Computed values

SevenNet-l3i5 (machine-learned potential) predicts that GaIn5Co4Mn2 [I4/mmm] has a bulk elastic modulus of 107 GPa.

PET-OMAD-S+D3(BJ) (machine-learned potential) gives Mo3S3Se2Te [P3m1] a c44 of 28.49 GPa and a Poisson's ratio ν_H in the Hill approximation of 0.249.

PET-OMat-S (machine-learned potential) predicts that Al2ZnNiCa [I4mm] (remark: without LO-TO splitting) has a highest optical phonon frequency at Γ of 311 cm⁻¹.

r2SCAN0 gives AlInSc2N4 [Cmmm] ((100) biaxial strain, ε = -3%) a theoretical E_g (direct) of 2.847 eV.

In the lab, unstrained SnO2 (rutile, P42/mnm) shows a band gap of 3.7 eV (0 K). HSE06 predicts that rutile SnO2 [P42/mnm] (-3.6% biaxial strain in the (100) plane) has a theoretical band gap of 3.45 eV.

r2SCAN gives Pt2VHf [Imma] a ΔH_f of -0.64 eV atom⁻¹.

PET-OMAD-S (machine-learned potential) gives Pb4PdPt [P4/mmm] a polycrystalline shear modulus in the Voigt-Reuss-Hill approximation of 15.78 GPa, a VRH-averaged elastic modulus E of 43.67 GPa, a c11 of 83.30 GPa, a c12 of 61.01 GPa, a c13 of 44.65 GPa and a c33 of 98.56 GPa.

PET-OMAD-S (machine-learned potential) predicts that AsP3 [R3] has a volume per atom of 18.9 Å^3/atom.